Computed values

## hexagonal ZrNb<sub>3</sub>N<sub>4</sub>(11-20) surface in P-6m2, 7.5 Å thick film
vdW-DF3-opt1 results
remark: doubtful: it includes the strain energy of another functional's geometry
surface energy: 2.92 J/m^2